Crystal, System, Theory, Remark, ¹⁴N nuclear quadrupole coupling constant [MHz], Atomic spin population (Voronoi partitioning) [electrons]
AlN, "aluminum monovacancy adjacent to a substitutional hafnium impurity at the aluminum site, charge +1, spin 3/2, about Cs symmetry, nucleus: N with 3 Al at 1.87 to 1.89 Å, with the most spin, mean of 2 alike", r2SCAN on HSE06 geometries, the ground state is unsure, 5.39, 0.810
GaN, "nitrogen monovacancy adjacent to a substitutional indium impurity at the gallium site, charge +2, spin 1/2, about Cs symmetry, nucleus: N with 3 Ga at 1.92 to 1.95 Å and 1 In at 2.11 Å, 2.11 Å from the atom with the most spin", r2SCAN on HSE06 geometries, -, 0.70, 0.051